DFT results

Au11Cu2K3 in C2/m
functional: r2SCAN meta-GGA
mass density: 12.13 g/cc
E_hull (compound itself excluded from the hull): 10 meV atom⁻¹
atomisation energy per atom: 3.23 eV/atom
N(EF): 0.26 per eV per atom

TlAl7Cr7GeSb8O48 in Cmm2
functional: r2SCAN+U
mass density: 5.83 g/cc
E_hull (compound itself excluded from the hull): 43 meV atom⁻¹